First-principles data

| compound | functional | remark | alloy formation energy referenced to the Fm$\bar{3}$m phases of nickel and iron [meV per atom] |
|---|---|---|---|
| L10 FeNi | MEAM (force field) | doubtful: the cell and its end members may not have kept one structure | -83.61 |